First-principles data

Ta2Sn2S7Se (P3m1) / rVV10 / bulk modulus 41 GPa
SeS2 (C2), ε_[010] = +1%, uniaxial / PBEsol+D3 / computed smallest direct gap 1.735 eV
Ga4In2As5Sb (P3m1) / GFN1-xTB (tight binding) (remark: without LO-TO splitting) / highest zone-center phonon frequency 258 cm⁻¹
TiZr3N4 (Pmmm) / SOGGA11 / density of states within about 0.2 eV of the Fermi level 0.359 states/eV per atom
CrSbF6 (R-3), +3% shear, axes [1-100] and [0001] / PET-OMat-S (machine-learned potential) / lowest optical phonon at the zone centre (negative if imaginary) 41.14 cm⁻¹
Zr2Al (Amm2) / r²SCAN / computed band gap 0.00 eV [experiment: Zr2Al (phase not stated): band gap 0 eV (metallic, no gap)]
Ba2MgCl6 (P-62m) / HSE06 / computed band gap 4.84 eV
Sr3OS2 (P-3m1) / PBEsol / volume 23.0 Å³ per atom
NbMoSiGe (Pmm2) / PET-OMAD-S (machine-learned potential) / volume 15.7 Å³ per atom
WSiGe (P3212) / BEEF-vdW / formation energy 0.02 eV per atom
Ca2NiPd (Fm-3m), at the lattice parameters of Ca2PtPd / PET-OMat-S (machine-learned potential) (remark: without LO-TO splitting) / highest zone-center phonon frequency 206 cm⁻¹
TiTaGe (Pmmn) / HSE06 (remark: doubtful: it includes the strain energy of another functional's geometry) / formation energy -0.51 eV per atom